At the PBEsol+DMFT level, Al2Ru5 in No. 166 shows a theoretical bandgap energy of 0.0 eV.
At the r²SCAN level, ordered PtSe1.2Te0.8 in No. 156 (external pressure of 1 GPa) shows a theoretical bandgap energy of 0.0 eV.
According to r²SCAN, NaO3 in No. 44 has a theoretical bandgap energy of 0.0 eV.
At the HSE level, Pt3Au2 in R-3m (+1.5% shear strain between [11-20] and [0001]) shows a theoretical bandgap energy of 0.0 eV.
According to AM05, GePtSn in No. 216 has a theoretical bandgap energy of 0.0 eV.
According to HSE, Cd2HfO4 in No. 12 has a theoretical bandgap energy of 3.2 eV.
At the WC level, CuN2P in No. 122 shows a theoretical bandgap energy of 2.0 eV.
At the DD-PBE0 level, NaLiRaSnSe4 in I-4 (+1.2% uniaxial strain along [001]) shows a theoretical bandgap energy of 3.2 eV.
At the HSE12s level, MgTe6Zn5 in No. 162 shows a theoretical bandgap energy of 0.0 eV.
At the r²SCAN+SOC level, BaAuZnGa2 in I-4m2 shows a theoretical bandgap energy of 0.0 eV.
At the HSE level, As2PdPtSr2 in No. 7 shows a theoretical bandgap energy of 0.0 eV.
At the SCAN+rVV10 level, F6MnRb2V in No. 225 shows a theoretical bandgap energy of 2.1 eV.
At the GGA-PBEsol level, Ag2Ti in No. 139 shows a theoretical bandgap energy of 0.0 eV.
According to HSE, Ag3Au in No. 139 (-3% (001) biaxial strain, out-of-plane dimension fixed) has a theoretical bandgap energy of 0.0 eV.
According to r²SCAN, ordered Ge0.75Si0.25C in No. 6 has a theoretical bandgap energy of 0.0 eV.
At the HSE12s level, LuSe8V2Y in No. 82 shows a theoretical bandgap energy of 1.0 eV.
According to AM05, GeMgO6Y2 in No. 148 has a theoretical bandgap energy of 5.0 eV.
At the HSE level, Al2Rh in No. 63 shows a theoretical bandgap energy of 0.0 eV.
At the LDA level, Cl4SW in No. 2 shows a theoretical bandgap energy of 1.7 eV.
At the HSE level, CaSe3Sn in No. 62 shows a theoretical bandgap energy of 0.9 eV.
At the HSE level, LuCuSSe in P3m1 shows a theoretical bandgap energy of 2.3 eV.
At the HSE level, ordered Mg0.25Zn0.75Se0.75Te0.25 in No. 38 shows a theoretical bandgap energy of 2.2 eV.
According to DD-RSH-CAM, Cs3Ag3As2 in R-3m has a theoretical bandgap energy of 2.3 eV.
At the mBEEF level, ClCsF6 in No. 166 shows a theoretical bandgap energy of 3.4 eV.